Computed values

1. NiPtGeSi [Pmn2_1, #31]: PBE density of states within about 0.2 eV of the Fermi level 0.260 states/eV per atom
2. HgSnPb2Te4 [P4/mmm, #123], +3% biaxial strain parallel to (110): PBEsol density of states within about 0.2 eV of the Fermi level 0.328 states/eV per atom, energy relative to the unstrained cell 17.93 meV/atom, mean in-plane stress, positive in tension 2.724 GPa
3. L12 Ir3Ta, +1.5% biaxial strain parallel to (001): LDA density of states within about 0.2 eV of the Fermi level 0.394 states/eV per atom, mean Fermi velocity 5.875 10⁵ m/s
4. CdPbH4 [P4/mmm, #123]: LDA density of states within about 0.2 eV of the Fermi level 0.134 states/eV per atom
5. TiHf3C2N2 [P4mm, #99]: PBE density of states within about 0.2 eV of the Fermi level 0.246 states/eV per atom
6. Ni3Co [R-3m, #166], (0001) plane strained biaxially by +3%, remaining dimensions unchanged: LDA density of states within about 0.2 eV of the Fermi level 1.347 states/eV per atom, mean Fermi velocity 2.677 10⁵ m/s, spin polarisation near the Fermi level -73.64 %, largest spin moment on one atom 1.589 μB, energy relative to the unstrained cell 32.01 meV/atom, mean in-plane stress, positive in tension 15.86 GPa; vs lab value: unstrained Ni3Co (Fm-3m): ordered moment = 1.9 μB (for Co, neutron diffraction)
7. Al5Cu2Ni3 [P4/mmm, #123], uniaxial strain ε = -3% along [110]: PBE (remark: doubtful: the k-mesh, or the interpolation on it, may be too coarse) density of states within about 0.2 eV of the Fermi level 0.275 states/eV per atom
8. Ag2LiGe [Fm-3m, #225]: r2SCAN density of states within about 0.2 eV of the Fermi level 0.236 states/eV per atom, mean Fermi velocity 10.78 10⁵ m/s